formula  theory  γ [J m-2]  distance to the nearest phase transition [eV]  energy of segregation [eV]
As impurity in strained Si(001) under Sb (ε = +3%, Δμ_Sb = −0.03 eV)  DFT (r2SCAN)  0.305  1.1  -0.470